Task: estimate the DFT (LDA) result for wurtzite AlN with 12.5% Sr and 12.5% Hf on the cation sublattice (stress-free, one quasi-random Al36Sr6Hf6N48 cell).
Answer: longitudinal wave velocity along the c axis at constant electric displacement 7.58 km s⁻¹

Q: What does DFT-r2SCAN give for wurtzite GaN with 16.7% Be and 16.7% Hf on the cation sublattice (stress-free, one quasi-random Ga32Be8Hf8N48 cell) (remark: not checked against measurements)?
A: The longitudinal wave velocity along the c axis at constant electric displacement is 6.77 km s⁻¹.

Q: What does r2SCAN+rVV10 give for As-doped wurtzite Al0.67Sc0.33N (8.33% anion substitution) (stress-free, one quasi-random Al32Sc16N44As4 cell)?
A: The longitudinal wave velocity along the c axis at constant electric displacement is 8.79 km s⁻¹.

Task: estimate the DFT (LDA) result for wurtzite GaN with 4.17% Ca and 4.17% Sn on the cation sublattice (stress-free, one quasi-random Ga44Ca2Sn2N48 cell) (remark: not checked against measurements).
Answer: longitudinal wave velocity along the c axis at constant electric displacement 7.78 km s⁻¹

Q: What does DFT-HSE06 give for wurtzite GaN with 8.33% Li and 16.7% Zr on the cation sublattice (stress-free, one quasi-random Ga36Zr8Li4N48 cell) (remark: not checked against measurements)?
A: The longitudinal wave velocity along the c axis at constant electric displacement is 6.93 km s⁻¹.

Q: What does DFT (LDA) give for wurtzite GaN with 25% Zn and 25% Ge on the cation sublattice (stress-free, one quasi-random Ga24Zn12Ge12N48 cell) (remark: not checked against measurements)?
A: The longitudinal wave velocity along the c axis at constant electric displacement is 7.91 km s⁻¹.